According to r2SCAN+rVV10, monoclinic OsSbTe (space group P21/c) has a κ_lat along the a axis at 300 K from the phonon Boltzmann equation in r2SCAN of 22.43 W/(m·K), a component of the lattice thermal conductivity tensor along b at 300 K (DFT-r2SCAN, BTE) of 21.98 W/(m·K), a lattice thermal conductivity κL in the c direction at 300 K from the phonon BTE with the r2SCAN functional of 22.52 W/(m·K), a r2SCAN BTE mean free path Λ50 at 50% thermal conductivity accumulation at 300 K of 90.2 nm, a κL (avg., isotopically pure, 300 K, r2SCAN-BTE) of 23.34 W/(m·K) and a four-phonon scattering fraction for heat-carrying modes at 300 K from the Boltzmann transport equation with r2SCAN of 3.3 %. According to r2SCAN meta-GGA, orthorhombic Mg(OH)F (space group Pnma) has a κ_lat along the a axis at 300 K from the phonon Boltzmann equation in r2SCAN of 8.57 W/(m·K), a component of the lattice thermal conductivity tensor along b at 300 K (DFT-r2SCAN, BTE) of 14.85 W/(m·K), a lattice thermal conductivity κL in the c direction at 300 K from the phonon BTE with the r2SCAN functional of 6.75 W/(m·K), a r2SCAN BTE mean free path Λ50 at 50% thermal conductivity accumulation at 300 K of 17.6 nm, a κL (avg., isotopically pure, 300 K, r2SCAN-BTE) of 10.14 W/(m·K) and a four-phonon scattering fraction for heat-carrying modes at 300 K from the Boltzmann transport equation with r2SCAN of 20.9 %. According to r2SCAN meta-GGA, Sr2SnO4 (space group P42/ncm) has a κ_lat along the a axis at 300 K from the phonon Boltzmann equation in r2SCAN of 2.72 W/(m·K), a component of the lattice thermal conductivity tensor along b at 300 K (DFT-r2SCAN, BTE) of 2.72 W/(m·K), a lattice thermal conductivity κL in the c direction at 300 K from the phonon BTE with the r2SCAN functional of 1.63 W/(m·K), a r2SCAN BTE mean free path Λ50 at 50% thermal conductivity accumulation at 300 K of 4.7 nm, a κL (avg., isotopically pure, 300 K, r2SCAN-BTE) of 2.37 W/(m·K) and a four-phonon scattering fraction for heat-carrying modes at 300 K from the Boltzmann transport equation with r2SCAN of 13.6 %. According to r2SCAN meta-GGA, hexagonal Sr3(BO3)P (space group P63/mmc) has a κ_lat along the a axis at 300 K from the phonon Boltzmann equation in r2SCAN of 3.06 W/(m·K), a component of the lattice thermal conductivity tensor along b at 300 K (DFT-r2SCAN, BTE) of 3.06 W/(m·K), a lattice thermal conductivity κL in the c direction at 300 K from the phonon BTE with the r2SCAN functional of 2.93 W/(m·K), a r2SCAN BTE mean free path Λ50 at 50% thermal conductivity accumulation at 300 K of 41.4 nm, a κL (avg., isotopically pure, 300 K, r2SCAN-BTE) of 3.06 W/(m·K) and a four-phonon scattering fraction for heat-carrying modes at 300 K from the Boltzmann transport equation with r2SCAN of 6.7 %.